DFT results

- Zr2Si3C5 (Imm2): r2SCAN average volume per atom 12 Å³/atom
- IrBaCsH$_6$ (F$\bar{4}$3m): HSE06 (remark: doubtful) average electron effective mass 1.17 m0
- Si13C (I-4m2), on the lattice of Ge13C: r2SCAN minimum optical phonon frequency ω$_{min}$ at the Γ point (imaginary modes negative) 65.55 cm⁻¹
- NiCu3 (P4/mmm): PBEsol basal-plane resistivity due to electron-phonon scattering at 300 K 3.087 micro-ohm cm, c-axis resistivity due to electron-phonon scattering at 300 K 2.957 micro-ohm cm, electron-phonon coupling strength λ 0.128, electronic mean free path ℓ at 300 K 25.77 nm; vs experiment: Cu0.75Ni0.25 (alloy, Fm-3m): resistivity = 30.6 μΩ cm (polycrystal, 293 K, annealed, nominal composition)
- Ca2MoO5 (C2), at 6 GPa: HSE06 minimum optical phonon frequency ω$_{min}$ at the Γ point (imaginary modes negative) 164.3 cm⁻¹
- Al$_2$In$_4$N$_5$Sb (P3m1): r2SCAN average volume per atom 16 Å³/atom
- MgCd2WO6 (R3), at 10 GPa: LDA calculated bandgap 2.5 eV
- Be$_2$SbN$_3$ (Cmc2$_1$), using the Be$_2$PN$_3$ cell parameters: PBEsol calculated bandgap 2.2 eV